| Crystal | System | Functional | Remark | Result |
|---|---|---|---|---|
| monoclinic HfO2 | Ta replacing Hf next to Zr replacing Hf, charge 0, spin 1/2, about C1 symmetry, nucleus: O with 1 Ta at 2.15 Å, 1 Zr at 2.18 Å and 2 Hf at 2.21 to 2.27 Å, 2.15 Å from the atom with the most spin | PBEsol on HSE06 geometries | - | a_iso(¹⁷O) 2.28 MHz; A_dip(¹⁷O) (A∥ = A_iso + 2A_dip) -4.40 MHz; quadrupolar coupling constant χ of oxygen-17 -1.15 MHz; local spin population from Voronoi analysis 0.048 electrons |
| the reaction Ni(CH2CHCH2)(Cp)* + O* → Ni(CH2CHCH2)* + cyclo[CH(O)CHCHCHCH]* on Ni(111) | - | harmonic transition-state theory on rev-vdW-DF2 | this method missed its lab check on barriers; the path may rise further; only an estimate, as no saddle converged | log₁₀(k_−1/s⁻¹), reverse step, per site with θ = 1 for each reacting adsorbate, T = 300 °C 6.5 |
| Al3O3N (amorphous) | reaction Al-N + NH3 → Al-NH2 + H-N of one molecule with one Al-N bond, at one 1.92 Å bond picked as typical, with the attacked Al bonded to 2 O and 2 N, and the leaving N to 4 Al at angles of 100°, 101° and 113° to the bond, in the product | r2SCAN+rVV10 | a learned potential made the glass; other bonds change too | net atomic charge on the attacked Al (Bader) 2.45 e; Bader effective charge of the departing N atom -2.01 e; partial charge (Bader) on the molecule's N -1.68 e; Bader charge on the transferred H atom 0.41 e |
| a single Ir adatom on Al(110) | - | transition-state theory on RPBE | the same calculation in r2SCAN+rVV10 missed its lab check on barriers; the adatom is metastable, as it's lower once it enters or rearranges the surface; the prefactor is assumed, and may be tenfold off | k_hop,2 per path, second-easiest direction (T = 25 °C) 2.7e-17 s⁻¹; k_hop,2 per path, second-easiest direction (T = 100 °C) 2.7e-11 s⁻¹; k_hop,2 per path, second-easiest direction (T = 250 °C) 0.00020 s⁻¹; k_hop,2 per path, second-easiest direction (T = 400 °C) 1.4 s⁻¹ |
| amorphous indium-gallium oxide (1:2 In:Ga) | O atom (bonded to 1 In and 2 Ga; 3.86 Å from the defect) at interstitial H (charge +1; as a hydroxyl; nearest metals Ga at 2.5 Å, In at 2.9 Å, In at 2.9 Å, Ga at 3.0 Å and Ga at 3.2 Å) | DFT (r2SCAN) | such values missed their lab check; a learned potential made the glass; the structure isn't a minimum in HSE06 | ¹⁷O NMR quadrupolar coupling parameter C_Q 4.29 MHz; asymmetry η_Q of the quadrupole coupling tensor 0.63 |
| pristine Pt(111) | ordered monolayer of the phosphonic acid C11H25O3P (R-PO(OH)2 → RPO3H* + ½ H2, R = undecyl) | optB88-vdW on rev-vdW-DF2 geometries | this kind of calculation missed its lab check; at one density or more, includes a rearrangement of the surface | optimal packing density among 3.75, 4.28 and 5 (lowest energy per molecule) 3.75 molecules/nm² |
| bilayer of H-WSeTe (Se-W-Te from the bottom) in AbA BcB stacking | sites lettered from the bottom, anions in capitals | rev-vdW-DF2 with spin-orbit coupling | not checked against measurements | E_v(K) vs. top-surface vacuum level -4.079 eV; contribution of layer 1 from the bottom to the valence band maximum 100 %; contribution of layer 2 from the bottom to the valence band maximum 0.00 %; E_C − E_vac,top at 0.58 of the Γ→K path -3.483 eV; share of the CBM partial charge density in layer 1 from the bottom 11 %; share of the CBM partial charge density in layer 2 from the bottom 89 % |
| monolayer hexagonal BN (h-BN), freestanding | one impact of a neutral 25 eV Kr atom, incident along the normal, on a line that passes 0.71 Å from B at the top and 0.73 Å from N at the top, slab at 0 K, at the moment of the greatest force on the projectile | r2SCAN+rVV10 on r2SCAN geometries | not checked against measurements; one trajectory, not a mean | relative potential energy (reference: substrate at rest, projectile far from the surface) 8.87 eV |
| loss of H⁺ from the neutral complex [Sn(C3H2O4)(OH)2(H2O)2] to give [Sn(C3H2O4)(OH)3(H2O)]⁻ in water | ligand, in any protonation state: malonate | ωB97M-V/SMD//B3LYP-D4 with 12 explicit outer waters | this method missed its lab check; the method's mean absolute error on like measurements is 1.6 log units | acid dissociation exponent at 25 °C 3.9; ΔG° of reaction at 25 °C 22.4 kJ mol⁻¹ |
| interstitial Pb atom in amorphous hydrogenated silicon nitride, a-SiN:H, containing 20 at.% H | charge +4, Fermi level at mid-gap, mean over cells' lowest sites | HSE06 on r2SCAN geometries | not checked against measurements; the glass is a bond-switching model; the guest binds to a flaw of the glass in some cells | solution energy relative to a free Pb atom 4.01 eV |
| step BH3* → BH2* + H* on hfac-precovered Rh(211) (1.7 hfac/nm²) | 1.78 nm² cell, hfac: hexafluoroacetylacetonate | harmonic transition-state theory on rev-vdW-DF2 | this method missed its lab check on clean surfaces' barriers; the layer has a lower arrangement that the search missed; the search may have missed a lower arrangement of the layer; any barrier to entering the layer is left out | base-10 logarithm of the reaction probability per incident gas molecule at 300 °C, if not blocked by the layer 0.0 |
| CH3CH2I adsorbed on Ru(0001) precovered with 9.8 O per nm² | 1.02 nm² cell | RPBE//rev-vdW-DF2 | the same calculation in rev-vdW-DF2 missed its lab check on clean surfaces | adsorbate binding energy (negative = attractive) -0.13 eV; E_ads − E_ads(clean surface), positive if weaker 0.32 eV |